Within HSE06, Zn3GaN4 (space group P-43m) is found to have a calculated E_gap of 0.00 eV.